Simulation summary

According to r2SCAN molecular dynamics, the recoil ejection of RuO from the surface of initially bare Ru(10-10), then modified (added O: 13.1 per nm²) (kick along the outward normal to the group RuO as a whole with ligands that it shared with its neighbours, which has 8 Ru-Ru, 2 Ru-O and 2 O-Ru bonds to the surface and whose Ru lies 1.59 Å below the highest atom, 0.92 nm² cell at 0 K, one trajectory after a recoil of 10.74 eV) has a magnetic moment summed over the atomic spheres of the RuO at 13.91 fs of 0.00 μ_B, a magnetic moment summed over the atomic spheres of the RuO at 27.79 fs of 1.32 μ_B, a magnetic moment summed over the atomic spheres of the RuO at 42.79 fs of 1.38 μ_B, a magnetic moment summed over the atomic spheres of the RuO at 59.58 fs of 1.74 μ_B, a magnetic moment summed over the atomic spheres of the RuO at 80.44 fs of 2.44 μ_B and a magnetic moment summed over the atomic spheres of the RuO at 107.44 fs of 3.23 μ_B.